Computed values

Compound, Space group, Case, Theory, Remark, Result
amorphous In-Ga-Zn oxide (In:Ga:Zn = 1:2:1), -, "O atom (bonded to 2 Ga and 1 Zn; 2.93 Å from the defect) at an O vacancy (charge +2; the missing O was bonded to 1 In, 2 Ga and 1 Zn; nearest metals Ga at 2.4 Å, Zn at 2.5 Å, In at 2.5 Å, Ga at 2.8 Å and Ga at 3.6 Å)", DFT (r2SCAN), such values missed their lab check; a learned potential made the glass, ¹⁷O quadrupolar coupling constant C_Q 4.48 MHz; asymmetry ηQ of the quadrupole coupling tensor 0.56
carbon, Fd3̄m, "mode I cleavage on (111), reconstructed surfaces, 2.52 Å × 4.36 Å periodic cell, split where the atomic layer spacing is 1.54 Å", HSE06 on r²SCAN geometries, not checked against measurements; may be of another magnetic state, relaxed work of separation W_sep for the lowest-energy structure found with r2SCAN (both surfaces combined) 8.26 J/m^2
SiO₂/Si₀.₇₅Ge₀.₂₅(110) strained to Si, -, Si atom (bonded to 3 Si at 2.33 to 2.37 Å; 2.3 Å from the defect's centre; 2.6 Å into the Si0.75Ge0.25 from the interface) at a Si vacancy (charge -2; 4.5 Å into the Si0.75Ge0.25 from the interface) in a stack, r²SCAN ΔSCF on HSE06 geometries, atoms' shifts narrowly missed their lab check; one small model of the interface; the frozen core made Si's shifts 12% too large in test molecules, Si 2p core-level shift (CLS) referenced to the same atom in the defect-free cell -1.64 eV
CCHCHCHCC(a) → CCCHCHCC(a) + H(a) on the Mo(321) facet, -, -, RPBE//rev-vdW-DF2, -, transition-state energy relative to the adsorbed reactant 1.06 eV
amorphous SiO2 with 4.1 OH per nm², -, "Al atom (bonded to C and 2 Cl, and to O of the surface) of intact adsorbed AlMeCl2, coverage 0.69 per nm²", r²SCAN ΔSCF on r²SCAN+rVV10 geometries, "its lab check passed, but had no case like this; one small patch, and a learned potential made the glass; the surface is metastable, as it has a lower form; its calibration, in a metal, may not carry over", binding energy Eb of the aluminum 2p3/2 level with respect to the vacuum level of the surface without adsorbates (calibrated to one measured line) 80.19 eV
the gas-phase dissociation RuClBr3⁺ → RuClBr2 + Br⁺, -, -, ωB97M-V//ωB97X-D3(BJ), not checked against measurements, D(0 K) 4.18 eV
isolated neutral Se–Zr diatomic system, -, "lowest-energy state found, with respect to the isolated atoms", scalar-relativistic MP2, not checked against measurements, interatomic potential at 1.6 Å 9.651 eV; interatomic potential at 1.8 Å -0.019 eV; interatomic potential at 2 Å -4.055 eV; interatomic potential at 2.2 Å -5.118 eV
half-Heusler HfRuSb, -, structure optimized with r2SCAN, LAK, -, vF (Fermi-surface average) 3.72 ×10⁵ m/s
cubic (B1) GaN with 8.33% cation-site Be and 8.33% anion-site O substitution, -, "fully relaxed, single Ga₄₄Be₄N₄₄O₄ SQS", r²SCAN+rVV10, this method missed its lab check, energy relative to the wurtzite phase 833.0 meV per formula unit
ZB indium phosphide, -, "F_P center, charge state +2, F relaxed off-center", DFT (r2SCAN), -, F off-centering distance d_off 0.70 angstrom
otherwise H-covered Si(001)-2×1, -, "band of the twist of SiH2 bonded to two Si (one mode per cell) at the reacting site before the step Cl* + H* → HCl(g) (with one atom from each of two neighbouring top atoms that aren't dimerised (SiH-Cl and SiH-H); each site atom also has an outer H), 2.4 nm² cell", DFT-PBEsol, "not checked against measurements; rough, from few k-points", in-plane IR intensity per cell (x + y) 5.7 km/mol
the reaction SiClI* → SiI* + Cl* on Si-terminated MnP-type RhSi(011) (axes b < a < c), -, -, r²SCAN+rVV10//rev-vdW-DF2, not checked against measurements, "reaction energy E_rxn, non-interacting separate adsorbates 0.05 eV"